With DFT-r2SCAN, we obtain for a vacant Ga site at the As-core 30° Shockley partial dislocation in GaAs [F-43m, cubic] (Burgers vector 1/6⟨112⟩, line along ⟨110⟩, glide plane (111), core structure: glide set, with its core atoms paired along the line, one defect per 16.0 Å of line) (remark: not checked against measurements; includes the potential of a charged line, which depends on the cell) a charge transition level ε(+1/-1) at the dislocation core, relative to the bulk VBM of 0.21 eV and a charge transition level ε(-1/-2) at the dislocation core, relative to the bulk VBM of 0.32 eV.